Calculations on an O atom (bonded to 3 Si at 1.76 to 1.79 Å; 4.5 Å from the defect's centre; 5.4 Å into the amorphous SiO2 from the interface at the Si face (0001) of 4H-SiC) at an O vacancy (charge +2; 2.3 Å into the amorphous SiO2 from the interface at the C face (000-1) of 4H-SiC) in a stack of nitrided SiO<sub>2</sub> on the 4H-SiC{0001} faces with PBEsol ΔSCF on HSE06 geometries (remark: atoms' shifts narrowly missed their lab check; one small model of the interface) yield a final-state contribution to the O 1s core-level shift relative to the same atom without the defect of -0.41 eV.